Simulation summary

Task: estimate the PBE result for gold(I) iodide (AuI) in #63.
Answer: density of states within about 0.2 eV of the Fermi energy 0.355 states/eV per atom and Fermi-surface average of v$_{F}$ 4.535 10⁵ m/s

Task: estimate the PW91 result for HfTa$_{2}$ZrN$_{4}$ in #65 (at 3 GPa).
Answer: density of states within about 0.2 eV of the Fermi energy 0.379 states/eV per atom